Computed values

[DFT (PBEsol)] rhombohedral CHfNZr [R3m, no. 160], in the TiHfCN lattice: electronic DOS in a window of about ±0.2 eV centered on the Fermi energy = 0.214 states/eV per atom, average band velocity magnitude at EF = 9.132 10⁵ m/s
[PBE+U] cubic AlEu4Tl [F-43m, no. 216]: E_f = -0.20 eV per atom
[DFT (PBE)] Fe2IrB2 [Pnnm]: E_f = -0.29 eV per atom
[PET-MAD-S 1.6 (machine-learned potential)] BaCdF4 [P4/mmm] (remark: doubtful: the cell is unstable against strain in DFT): stiffness matrix element C11 = 104.5 GPa, stiffness matrix element C12 = 57.61 GPa, stiffness matrix element C13 = 56.54 GPa, stiffness matrix element C33 = 143.6 GPa, stiffness matrix element C44 = -25.60 GPa